{"formula": "gaseous Nb(NEt2)2⁻", "case": "triplet, anion of: bis(diethylamido)niobium", "xc": "ωB97X-D3(BJ)", "charge on the Nb atom from Hirshfeld population analysis (HPA) [e]": -0.06, "Hirshfeld charge on each diethylamido ligand [e]": -0.47, "Hirshfeld spin population on the Nb atom": 1.91, "Hirshfeld spin population on each diethylamido ligand": 0.04}
{"formula": "gaseous NbO(NH2)3⁻", "case": "doublet, anion of: triamidooxoniobium", "xc": "ωB97X-D3(BJ)", "charge on the Nb atom from Hirshfeld population analysis (HPA) [e]": 0.59, "charge on the O atom from Hirshfeld population analysis (HPA) [e]": -0.57, "lowest net charge (Hirshfeld) on an individual amido ligand [e]": -0.36, "highest Hirshfeld charge on an NH2 ligand [e]": -0.31, "Hirshfeld spin population on the Nb atom": 0.84, "Hirshfeld spin population on the O atom": 0.01}
{"formula": "gaseous Nb(NtBu)F2⁻", "case": "singlet, anion of: (tert-butylimido)difluoroniobium", "xc": "ωB97X-D3(BJ)", "charge on the Nb atom from Hirshfeld population analysis (HPA) [e]": 0.27, "q_Hirshfeld(NtBu) [e]": -0.55, "net charge on each F atom from Hirshfeld population analysis [e]": -0.36}
{"formula": "gaseous Nb(OH)4⁺", "case": "singlet, cation of: tetrahydroxoniobium", "xc": "ωB97X-D3(BJ)", "charge on the Nb atom from Hirshfeld population analysis (HPA) [e]": 1.23, "Hirshfeld q(OH) per ligand [e]": -0.06}
{"formula": "gaseous Nb(SiH3)Cl4⁺", "case": "doublet, rearranged, cation of: tetrachloro(silyl)niobium", "xc": "ωB97X-D3(BJ)", "charge on the Nb atom from Hirshfeld population analysis (HPA) [e]": 0.75, "minimum Hirshfeld charge on a single Cl atom [e]": -0.09, "maximum Hirshfeld partial charge among the Cl atoms [e]": 0.05, "Hirshfeld spin population on the Nb atom": 0.80, "lowest spin population on an individual chlorine atom from Hirshfeld analysis": 0.02, "highest Hirshfeld atomic spin density on any Cl atom": 0.11}
{"formula": "gaseous Nb(NMe2)4", "case": "name: tetrakis(dimethylamido)niobium", "xc": "ωB97X-D3(BJ)", "charge on the Nb atom from Hirshfeld population analysis (HPA) [e]": 0.73, "Hirshfeld partial charge on each N(CH3)2 ligand [e]": -0.18, "Hirshfeld spin population on the Nb atom": 0.83, "Hirshfeld spin on each dimethylamide ligand": 0.04}
{"formula": "gaseous NbCl5", "case": "name: niobium pentachloride", "xc": "ωB97X-D3(BJ)", "charge on the Nb atom from Hirshfeld population analysis (HPA) [e]": 0.74, "minimum Hirshfeld charge on a single Cl atom [e]": -0.18, "maximum Hirshfeld partial charge among the Cl atoms [e]": -0.12}
{"formula": "gaseous NbO2(OH)", "case": "name: hydroxodioxoniobium", "xc": "ωB97X-D3(BJ)", "charge on the Nb atom from Hirshfeld population analysis (HPA) [e]": 1.10, "Hirshfeld atomic charge of each terminal O bound to the Nb centre [e]": -0.44, "Hirshfeld (stockholder) charge of coordinated OH [e]": -0.22}
{"formula": "gaseous Nb(O)Me3⁺", "case": "doublet, cation of: trimethyloxoniobium", "xc": "ωB97X-D3(BJ)", "charge on the Nb atom from Hirshfeld population analysis (HPA) [e]": 1.00, "charge on the O atom from Hirshfeld population analysis (HPA) [e]": -0.30, "min. Hirshfeld charge per Me ligand [e]": -0.02, "highest signed partial charge on one Me ligand (Hirshfeld partitioning) [e]": 0.34, "Hirshfeld spin population on the Nb atom": 0.19, "Hirshfeld spin population on the O atom": 0.02}
{"formula": "gaseous Nb(NtBu)F⁻", "case": "quartet, anion of: (tert-butylimido)fluoroniobium", "xc": "ωB97X-D3(BJ)", "remark": "a ground state's spin is unsure", "charge on the Nb atom from Hirshfeld population analysis (HPA) [e]": 0.07, "q_Hirshfeld(NtBu) [e]": -0.64, "charge on the F atom from Hirshfeld population analysis (HPA) [e]": -0.42, "Hirshfeld spin population on the Nb atom": 2.96, "net spin on the NC(CH₃)₃ ligand by Hirshfeld partitioning": 0.01, "Hirshfeld spin population on the F atom": 0.03}
{"formula": "gaseous Nb(SH)5", "case": "name: pentakis(sulfanyl)niobium", "xc": "ωB97X-D3(BJ)", "charge on the Nb atom from Hirshfeld population analysis (HPA) [e]": 0.57, "least positive Hirshfeld charge on one sulfanyl ligand [e]": -0.16, "most positive Hirshfeld charge on one sulfanyl ligand [e]": -0.06}
{"formula": "gaseous Nb(NMe2)3", "case": "name: tris(dimethylamido)niobium", "xc": "ωB97X-D3(BJ)", "charge on the Nb atom from Hirshfeld population analysis (HPA) [e]": 0.55, "lowest charge on any dimethylamino ligand from Hirshfeld population analysis [e]": -0.22, "highest Hirshfeld charge on an NMe2 ligand [e]": -0.17, "Hirshfeld spin population on the Nb atom": 1.79, "minimum Hirshfeld fragment spin population ρ_s among the NMe₂ ligands": 0.07, "highest Hirshfeld fragment spin population among the dimethylamido ligands": 0.10}
{"formula": "gaseous Nb(OEt)3⁻", "case": "doublet, anion of: triethoxoniobium", "xc": "ωB97X-D3(BJ)", "remark": "the ion is at best metastable", "charge on the Nb atom from Hirshfeld population analysis (HPA) [e]": 0.21, "least positive Hirshfeld charge on one ethoxo ligand [e]": -0.44, "most positive Hirshfeld charge on one ethoxo ligand [e]": -0.38, "Hirshfeld spin population on the Nb atom": 0.91, "lowest Hirshfeld spin population on one ethoxo ligand": 0.02, "highest Hirshfeld spin population on one ethoxo ligand": 0.07}
{"formula": "gaseous NbMe5⁺", "case": "doublet, cation of: pentamethylniobium", "xc": "ωB97X-D3(BJ)", "charge on the Nb atom from Hirshfeld population analysis (HPA) [e]": 0.94, "min. Hirshfeld charge per Me ligand [e]": -0.03, "highest signed partial charge on one Me ligand (Hirshfeld partitioning) [e]": 0.16, "Hirshfeld spin population on the Nb atom": 0.06, "min. Hirshfeld spin on one Me ligand": 0.02, "maximum Hirshfeld spin on an individual methyl ligand": 0.82}
{"formula": "gaseous Nb(NEt2)⁺", "case": "quartet, rearranged, cation of: (diethylamido)niobium", "xc": "ωB97X-D3(BJ)", "charge on the Nb atom from Hirshfeld population analysis (HPA) [e]": 0.69, "Hirshfeld spin population on the Nb atom": 2.85}
{"formula": "gaseous Nb(NtBu)F2", "case": "name: (tert-butylimido)difluoroniobium", "xc": "ωB97X-D3(BJ)", "charge on the Nb atom from Hirshfeld population analysis (HPA) [e]": 0.83, "q_Hirshfeld(NtBu) [e]": -0.23, "net charge on each F atom from Hirshfeld population analysis [e]": -0.30, "Hirshfeld spin population on the Nb atom": 0.99, "net spin on the NC(CH₃)₃ ligand by Hirshfeld partitioning": -0.01, "Hirshfeld spin on each F": 0.01}
{"formula": "gaseous Nb(NtBu)(OH)⁻", "case": "quartet, anion of: (tert-butylimido)(hydroxo)niobium", "xc": "ωB97X-D3(BJ)", "remark": "a ground state's spin is unsure", "charge on the Nb atom from Hirshfeld population analysis (HPA) [e]": 0.03, "q_Hirshfeld(NtBu) [e]": -0.65, "Hirshfeld (stockholder) charge of coordinated OH [e]": -0.37, "Hirshfeld spin population on the Nb atom": 2.94, "net spin on the NC(CH₃)₃ ligand by Hirshfeld partitioning": 0.03, "Hirshfeld spin population on the hydroxo ligand": 0.04}
{"formula": "gaseous NbEtF4⁻", "case": "doublet, anion of: ethyltetrafluoroniobium", "xc": "ωB97X-D3(BJ)", "charge on the Nb atom from Hirshfeld population analysis (HPA) [e]": 0.74, "Hirshfeld charge of the ethyl ligand [e]": -0.30, "minimum Hirshfeld charge on a single F atom [e]": -0.39, "maximum Hirshfeld partial charge among the F atoms [e]": -0.33, "Hirshfeld spin population on the Nb atom": 0.83, "Hirshfeld ρ_spin(C₂H₅)": 0.04}
{"formula": "gaseous Nb(NtBu)F2⁺", "case": "singlet, cation of: (tert-butylimido)difluoroniobium", "xc": "ωB97X-D3(BJ)", "charge on the Nb atom from Hirshfeld population analysis (HPA) [e]": 1.30, "q_Hirshfeld(NtBu) [e]": 0.09, "net charge on each F atom from Hirshfeld population analysis [e]": -0.20}
{"formula": "gaseous Nb(OMe)2⁺", "case": "triplet, cation of: dimethoxoniobium", "xc": "ωB97X-D3(BJ)", "charge on the Nb atom from Hirshfeld population analysis (HPA) [e]": 1.13, "q_Hirshfeld per OCH₃ ligand [e]": -0.06, "Hirshfeld spin population on the Nb atom": 2.02, "sum of Hirshfeld atomic spin populations within each methoxy group": -0.01}
{"formula": "gaseous NbO(NH2)2⁻", "case": "singlet, anion of: diamidooxoniobium", "xc": "ωB97X-D3(BJ)", "charge on the Nb atom from Hirshfeld population analysis (HPA) [e]": 0.16, "charge on the O atom from Hirshfeld population analysis (HPA) [e]": -0.54, "q_Hirshfeld per amido ligand [e]": -0.31}
{"formula": "gaseous NbF5(C2H4)⁺", "case": "doublet, in loosely held pieces, cation of: (ethylene)pentafluoroniobium", "xc": "ωB97X-D3(BJ)", "remark": "DFT may falsely share the charge between the ion's pieces", "charge on the Nb atom from Hirshfeld population analysis (HPA) [e]": 1.23, "minimum Hirshfeld charge on a single F atom [e]": -0.20, "maximum Hirshfeld partial charge among the F atoms [e]": -0.18, "Hirshfeld spin population on the Nb atom": 0.01, "lowest spin population on an individual fluorine atom from Hirshfeld analysis": 0.00, "highest Hirshfeld atomic spin density on any F atom": 0.09}
{"formula": "gaseous Nb(NH2)2", "case": "name: diamidoniobium", "xc": "ωB97X-D3(BJ)", "charge on the Nb atom from Hirshfeld population analysis (HPA) [e]": 0.39, "q_Hirshfeld per amido ligand [e]": -0.20, "Hirshfeld spin population on the Nb atom": 2.91, "Hirshfeld spin population of each amido (NH₂) group": 0.05}
{"formula": "gaseous NbF5(OH2)⁺", "case": "doublet, rearranged, cation of: aquapentafluoroniobium", "xc": "ωB97X-D3(BJ)", "charge on the Nb atom from Hirshfeld population analysis (HPA) [e]": 1.28, "minimum Hirshfeld charge on a single F atom [e]": -0.17, "maximum Hirshfeld partial charge among the F atoms [e]": -0.15, "Hirshfeld spin population on the Nb atom": 0.00, "Hirshfeld spin on each F": 0.00}
{"formula": "gaseous NbF3Cl2", "case": "name: dichlorotrifluoroniobium", "xc": "ωB97X-D3(BJ)", "charge on the Nb atom from Hirshfeld population analysis (HPA) [e]": 0.96, "minimum Hirshfeld charge on a single F atom [e]": -0.25, "maximum Hirshfeld partial charge among the F atoms [e]": -0.21, "net charge on each Cl atom from Hirshfeld population analysis [e]": -0.13}
{"formula": "gaseous NbF2", "case": "name: niobium difluoride", "xc": "ωB97X-D3(BJ)", "charge on the Nb atom from Hirshfeld population analysis (HPA) [e]": 0.59, "net charge on each F atom from Hirshfeld population analysis [e]": -0.29, "Hirshfeld spin population on the Nb atom": 2.97, "Hirshfeld spin on each F": 0.02}
{"formula": "gaseous Nb(OEt)4⁺", "case": "singlet, cation of: tetraethoxoniobium", "xc": "ωB97X-D3(BJ)", "charge on the Nb atom from Hirshfeld population analysis (HPA) [e]": 1.10, "Hirshfeld charge on each ethoxo ligand [e]": -0.03}
{"formula": "gaseous NbCl4⁺", "case": "singlet, cation of: niobium tetrachloride", "xc": "ωB97X-D3(BJ)", "charge on the Nb atom from Hirshfeld population analysis (HPA) [e]": 0.87, "net charge on each Cl atom from Hirshfeld population analysis [e]": 0.03}
{"formula": "gaseous NbO(OH)⁺", "case": "doublet, cation of: hydroxooxoniobium", "xc": "ωB97X-D3(BJ)", "charge on the Nb atom from Hirshfeld population analysis (HPA) [e]": 1.32, "Hirshfeld charge of the lone O atom attached to the central Nb atom [e]": -0.27, "Hirshfeld (stockholder) charge of coordinated OH [e]": -0.04, "Hirshfeld spin population on the Nb atom": 0.97, "Hirshfeld N_α − N_β for the terminal O on the central Nb": 0.00, "Hirshfeld spin population on the hydroxo ligand": 0.03}
{"formula": "gaseous Nb(NtBu)Br", "case": "name: bromo(tert-butylimido)niobium", "xc": "ωB97X-D3(BJ)", "charge on the Nb atom from Hirshfeld population analysis (HPA) [e]": 0.51, "q_Hirshfeld(NtBu) [e]": -0.24, "charge on the Br atom from Hirshfeld population analysis (HPA) [e]": -0.27, "Hirshfeld spin population on the Nb atom": 1.98, "net spin on the NC(CH₃)₃ ligand by Hirshfeld partitioning": -0.04, "Hirshfeld spin population on the Br atom": 0.06}